rVV10 gives C6HCl2N3O6 (space group C2) (at 1.5 GPa) a V/N of 12 Å³ per atom.